Q: What does r2SCAN+rVV10 give for a short-circuited metal-insulator-metal stack (metal: Rh(111), insulator: wurtzite GaN(0001)) (sharp-interface monodomain model, 8 cation planes numbered from tail to head of P, Rh (fcc, Fm-3m) strained to the film's in-plane cell) (remark: not checked against measurements)?
A: The mean cation Bader charge q_Bader in cation plane 7 is 1.61 e and the mean cation Bader charge q_Bader in cation plane 8 is 1.36 e.

Q: What does r2SCAN+rVV10 give for a P4mm PbTiO3(001) slab between two IrO2-terminated SrIrO3(001) electrodes held at the same potential (17 cation planes thick, ending in PbO, cubic perovskite SrIrO3 strained to fit the film, abrupt single-domain model, planes counted from the interface that the polarization points away from) (remark: not checked against measurements)?
A: The mean cation Bader charge q_Bader in cation plane 7 is 1.43 e, the mean cation Bader charge q_Bader in cation plane 8 is 2.30 e, the mean cation Bader charge q_Bader in cation plane 9 is 1.43 e, the mean cation Bader charge q_Bader in cation plane 10 is 2.30 e, the mean cation Bader charge q_Bader in cation plane 11 is 1.43 e and the mean cation Bader charge q_Bader in cation plane 12 is 2.30 e.

Q: What does r2SCAN+rVV10 give for a shorted metal-ferroelectric-metal structure of Pca2_1 Hf0.5Zr0.5O2(001) with Ti-terminated TiN(111) as top and bottom electrodes (8 cation planes thick, ordered alloy, rock-salt TiN strained to fit the film, abrupt single-domain model, polarization counted from cubic fluorite, with 1/2 O added for each outermost cation at its top interface, polarized away from the top interface, planes counted from the interface that the polarization points away from) (remark: not checked against measurements; the film became distorted at an interface)?
A: The mean cation Bader charge q_Bader in cation plane 7 is 2.53 e and the mean cation Bader charge q_Bader in cation plane 8 is 1.96 e.

Task: estimate the r2SCAN+rVV10 result for a wurtzite-phase Ga0.67Sc0.33N (0001) layer between two grounded N-terminated NbN (111) contacts (8 cation layers thick, ordered alloy with zigzag minority-cation chains, rocksalt NbN strained to match the film, abrupt interfaces, single domain, layers numbered from the interface the polarization points away from) (remark: not checked against measurements; the electrode is strained by up to 6.2%; an electrode reconstructed).
Answer: mean cation Bader charge q_Bader in cation plane 7 1.70 e and mean cation Bader charge q_Bader in cation plane 8 1.72 e

Task: estimate the r2SCAN+rVV10 result for the Ir/o-Hf0.5Zr0.5O2/Ir stack in short circuit ((001)-oriented Pca2_1 film, (110)-oriented metal) (single-domain ordered-alloy slab with 8 cation planes, face-centered cubic iridium strained to match it, abrupt contacts, P = 0 for cubic fluorite, planes indexed in the direction of P) (remark: not checked against measurements).
Answer: mean cation Bader charge q_Bader in cation plane 7 2.67 e and mean cation Bader charge q_Bader in cation plane 8 2.45 e

Q: What does r2SCAN+rVV10 give for a short-circuited metal-ferroelectric-metal stack of orthorhombic Pca2_1 Hf0.5Zr0.5O2(001) with NiO2-terminated LaNiO3(001) on both sides (8 cation planes thick, ordered alloy, cubic perovskite LaNiO3 strained to fit the film, abrupt single-domain model, polarization counted from cubic fluorite, planes counted from the interface that the polarization points away from) (remark: not checked against measurements; the electrode is strained by up to 6.2%; an electrode reconstructed)?
A: The mean cation Bader charge q_Bader in cation plane 7 is 2.68 e and the mean cation Bader charge q_Bader in cation plane 8 is 2.66 e.

Task: estimate the r2SCAN+rVV10 result for a short-circuited Al(001)/KNbO3(001)/Al(001) capacitor with a tetragonal P4mm film (17 cation planes thick, ending in KO, fcc Al strained to fit the film, abrupt single-domain model, planes counted from the interface that the polarization points away from) (remark: not checked against measurements; an electrode reconstructed).
Answer: mean cation Bader charge q_Bader in cation plane 7 0.83 e, mean cation Bader charge q_Bader in cation plane 8 2.85 e, mean cation Bader charge q_Bader in cation plane 9 0.83 e, mean cation Bader charge q_Bader in cation plane 10 2.84 e, mean cation Bader charge q_Bader in cation plane 11 0.83 e and mean cation Bader charge q_Bader in cation plane 12 2.83 e

Task: estimate the r2SCAN+rVV10 result for a shorted capacitor of wurtzite AlN (0001) between O-ended IrO2(101) electrodes (8 cation planes thick, rutile IrO2 strained to fit the film, single domain, polarized from bottom to top, with one N moved from the film's outermost layer into the electrode at the bottom interface, one per 50 Å², neutral cell, planes counted from the interface that the polarization points away from) (remark: not checked against measurements; an electrode reconstructed; the vacancy moved or changed its form; the defect is spread over several sites).
Answer: mean cation Bader charge q_Bader in cation plane 7 2.40 e and mean cation Bader charge q_Bader in cation plane 8 2.38 e

Task: estimate the r2SCAN+rVV10 result for a thin-film Al0.67Sc0.33N(0001) capacitor (wurtzite phase, MoO2-terminated SrMoO3(001) electrodes, short-circuited) (8 cation planes thick, ordered alloy with zigzag chains of the rarer cation, cubic perovskite SrMoO3 strained to fit the film, single domain, polarity named as it started, planes counted from the interface that the polarization points away from) (remark: not checked against measurements; the film didn't stay uniform, so its phase and any polarization are only the starting ones; an electrode reconstructed; an interface reacted).
Answer: mean cation Bader charge q_Bader in cation plane 7 2.22 e and mean cation Bader charge q_Bader in cation plane 8 2.20 e

Q: What does r2SCAN+rVV10 give for a shorted capacitor of wurtzite GaN (0001) between Ti-ended TiC(111) electrodes (8 cation planes thick, rock-salt TiC strained to fit the film, abrupt single-domain model, planes counted from the interface that the polarization points away from) (remark: not checked against measurements)?
A: The mean cation Bader charge q_Bader in cation plane 7 is 1.26 e and the mean cation Bader charge q_Bader in cation plane 8 is 0.88 e.

Q: What does r2SCAN+rVV10 give for a shorted capacitor of wurtzite Al0.67Sc0.33N (0001) between N-ended VN(111) electrodes (8 cation planes thick, ordered alloy with zigzag chains of the rarer cation, rock-salt VN strained to fit the film, abrupt single-domain model, planes counted from the interface that the polarization points away from) (remark: not checked against measurements; an electrode reconstructed)?
A: The mean cation Bader charge q_Bader in cation plane 7 is 2.23 e and the mean cation Bader charge q_Bader in cation plane 8 is 2.25 e.

Task: estimate the r2SCAN+rVV10 result for a wurtzite-structured AlN(0001) thin film with boron-terminated TiB2(0001) top and bottom electrodes shorted together (film thickness 8 cation planes, AlB2-type TiB2 electrodes strained to the film, sharp interfaces, single domain, plane index increasing in the direction of P) (remark: not checked against measurements).
Answer: mean cation Bader charge q_Bader in cation plane 7 2.40 e and mean cation Bader charge q_Bader in cation plane 8 2.35 e

Q: What does r2SCAN+rVV10 give for the Mo/o-Hf0.5Zr0.5O2/Mo stack in short circuit ((001)-oriented Pca2_1 film, (110)-oriented metal) (8 cation planes thick, ordered alloy, bcc Mo strained to fit the film, abrupt single-domain model, polarization counted from cubic fluorite, polarized from bottom to top, with one O vacancy between cation planes 1 and 2 from the bottom, on a site that is threefold in the bulk, one per 79 Å², neutral cell, planes counted from the interface that the polarization points away from) (remark: not checked against measurements)?
A: The mean cation Bader charge q_Bader in cation plane 7 is 2.66 e and the mean cation Bader charge q_Bader in cation plane 8 is 2.26 e.

Q: What does r2SCAN+rVV10 give for a short-circuited VN(110)/Hf0.5Zr0.5O2(001)/VN(110) capacitor with a ferroelectric Pca2_1 film (8 cation planes thick, ordered alloy, rock-salt VN strained to fit the film, single domain, polarization counted from cubic fluorite, planes counted from the interface that the polarization points away from) (remark: not checked against measurements; the electrode is strained by up to 6.4%; an electrode reconstructed; an interface reacted)?
A: The mean cation Bader charge q_Bader in cation plane 7 is 2.66 e and the mean cation Bader charge q_Bader in cation plane 8 is 2.51 e.

Task: estimate the r2SCAN+rVV10 result for a shorted capacitor of wurtzite ZnO (0001) between Au(111) electrodes (8 cation planes thick, fcc Au strained to fit the film, abrupt single-domain model, planes counted from the interface that the polarization points away from) (remark: not checked against measurements; an electrode reconstructed).
Answer: mean cation Bader charge q_Bader in cation plane 7 1.27 e and mean cation Bader charge q_Bader in cation plane 8 1.16 e

Task: estimate the r2SCAN+rVV10 result for a shorted capacitor of tetragonal (P4mm) KNbO3 (001) between Ir-ended IrAl(001) electrodes (17 cation planes thick, ending in NbO2, CsCl-type IrAl strained to fit the film, abrupt single-domain model, planes counted from the interface that the polarization points away from) (remark: not checked against measurements; the electrode is strained by up to 6.1%).
Answer: mean cation Bader charge q_Bader in cation plane 7 2.86 e, mean cation Bader charge q_Bader in cation plane 8 0.83 e, mean cation Bader charge q_Bader in cation plane 9 2.86 e, mean cation Bader charge q_Bader in cation plane 10 0.83 e, mean cation Bader charge q_Bader in cation plane 11 2.86 e and mean cation Bader charge q_Bader in cation plane 12 0.83 e

Task: estimate the r2SCAN+rVV10 result for a wurtzite-phase Al0.67Sc0.33N (0001) layer between two grounded Hf-terminated HfN (111) contacts (8 cation layers thick, ordered alloy with zigzag minority-cation chains, rocksalt HfN strained to match the film, abrupt interfaces, single domain, layers numbered from the interface the polarization points away from) (remark: not checked against measurements).
Answer: mean cation Bader charge q_Bader in cation plane 7 2.22 e and mean cation Bader charge q_Bader in cation plane 8 1.49 e

Task: estimate the r2SCAN+rVV10 result for wurtzite AlN(0001) sandwiched between short-circuited Ru(0001) electrodes (12 cation planes thick, hcp Ru strained to fit the film, abrupt single-domain model, planes counted from the interface that the polarization points away from) (remark: not checked against measurements).
Answer: mean cation Bader charge q_Bader in cation plane 7 2.40 e, mean cation Bader charge q_Bader in cation plane 8 2.40 e, mean cation Bader charge q_Bader in cation plane 9 2.40 e, mean cation Bader charge q_Bader in cation plane 10 2.40 e, mean cation Bader charge q_Bader in cation plane 11 2.40 e and mean cation Bader charge q_Bader in cation plane 12 2.28 e

Q: What does r2SCAN+rVV10 give for a shorted capacitor of wurtzite Al0.67Sc0.33N (0001) between Al(111) electrodes (8 cation planes thick, ordered alloy with zigzag chains of the rarer cation, fcc Al strained to fit the film, abrupt single-domain model, with 1 N removed and 1 O added for each outermost cation at its top interface, polarized toward the top interface, planes counted from the interface that the polarization points away from) (remark: not checked against measurements; an electrode reconstructed)?
A: The mean cation Bader charge q_Bader in cation plane 7 is 2.24 e and the mean cation Bader charge q_Bader in cation plane 8 is 1.40 e.

Task: estimate the r2SCAN+rVV10 result for a shorted capacitor of wurtzite Al0.67Sc0.33N (0001) between B-ended TiB2(0001) electrodes (8 cation planes thick, ordered alloy with zigzag chains of the rarer cation, AlB2-type TiB2 strained to fit the film, abrupt single-domain model, planes counted from the interface that the polarization points away from) (remark: not checked against measurements; the electrode is strained by up to 6.8%; an electrode reconstructed).
Answer: mean cation Bader charge q_Bader in cation plane 7 2.23 e and mean cation Bader charge q_Bader in cation plane 8 2.20 e

Q: What does r2SCAN+rVV10 give for a short-circuited metal-insulator-metal stack (metal: V(110), insulator: wurtzite AlN(0001)) (8 cation planes thick, bcc V strained to fit the film, abrupt single-domain model, planes counted from the interface that the polarization points away from) (remark: not checked against measurements)?
A: The mean cation Bader charge q_Bader in cation plane 7 is 2.40 e and the mean cation Bader charge q_Bader in cation plane 8 is 1.89 e.

Q: What does r2SCAN+rVV10 give for a shorted capacitor of wurtzite AlN (0001) between Cu(111) electrodes (8 cation planes thick, fcc Cu strained to fit the film, abrupt single-domain model, planes counted from the interface that the polarization points away from) (remark: not checked against measurements)?
A: The mean cation Bader charge q_Bader in cation plane 7 is 2.41 e and the mean cation Bader charge q_Bader in cation plane 8 is 2.27 e.

Q: What does r2SCAN+rVV10 give for a wurtzite-phase Al0.67Sc0.33N (0001) layer between two grounded Ti-terminated TiN (111) contacts (8 cation planes thick, ordered alloy with zigzag chains of the rarer cation, at -1% biaxial strain, rock-salt TiN strained to fit the film, abrupt single-domain model, planes counted from the interface that the polarization points away from) (remark: not checked against measurements; the electrode is strained by up to 6.5%)?
A: The mean cation Bader charge q_Bader in cation plane 7 is 2.22 e and the mean cation Bader charge q_Bader in cation plane 8 is 1.75 e.

Task: estimate the r2SCAN+rVV10 result for a shorted capacitor of wurtzite AlN (0001) between CoAl(110) electrodes (8 cation planes thick, CsCl-type CoAl strained to fit the film, abrupt single-domain model, planes counted from the interface that the polarization points away from) (remark: not checked against measurements).
Answer: mean cation Bader charge q_Bader in cation plane 7 2.40 e and mean cation Bader charge q_Bader in cation plane 8 2.27 e